ωB97M-V//r²SCAN+rVV10 predicts that the ligand transfer F* + SiCl(CH3)3 → Cl* + SiF(CH3)3, which hands Cl to a top In atom (originally bonded to 6 F) on InF₃(011̄2) surface (1.17 nm² cell) (remark: r2SCAN+rVV10 missed its lab check on barriers; a more strongly bound state lies off this path) has an overall barrier (largest rise from any state to a later one, desorption included) of 0.58 eV.

r²SCAN on HSE06 geometries predicts that a substitutional S impurity at the P site complexed with a substitutional O impurity at the P site in zinc-blende indium phosphide (charge +1, spin 1/2, about Cs symmetry, nucleus: In with 1 O at 2.31 Å, 2 P at 2.58 Å and 1 S at 2.72 Å, with the most spin) (remark: this charge is never the stable one) has a net spin on the atom (in its Voronoi cell) of 0.144 electrons.

transition-state theory on RPBE//r²SCAN+rVV10 gives the reaction GeH4(g) + NH2* → NH(GeH3)* + H2(g) (exchange with a surface group; the two bonds swap partners) at a surface In atom on otherwise H-covered InN(0001) (H on three top atoms in four, a neighbouring In bears H, 1.30 nm² cell) (remark: not checked against measurements; a lower path may exist; the saddle may be that of another motion; the surface rearranged as it relaxed) a log10 of the rate of crossing the barrier in s⁻¹ (from the gas at 1 Torr, per free site, 400 °C) of -3.5, a log10 of the rate of crossing the barrier in s⁻¹ (from the gas at 1 Torr, per free site, 550 °C) of -2.1, a log10 of the rate of crossing the barrier in s⁻¹ (from the gas at 1 Torr, per free site, 700 °C) of -1.0, a log10 of the rate constant of crossing the barrier in s⁻¹ (from an intermediate, 400 °C) of 4.5 and a log10 of the rate constant of crossing the barrier in s⁻¹ (from an intermediate, 550 °C) of 6.1.

rev-vdW-DF2//r²SCAN+rVV10 gives the reaction Br* + H* → HBr(g) (recombinative desorption) at two neighbouring rebonded atoms at a step's foot (Ge-Br and Ge-H) on otherwise H-terminated Si(001)-(2×1) with rebonded SB steps (4.73 nm² cell) (remark: r2SCAN+rVV10 missed its lab check on barriers; a state with two lone dangling bonds may have a lower, spin-polarized form; no saddle was found) an activation barrier of 2.40 eV.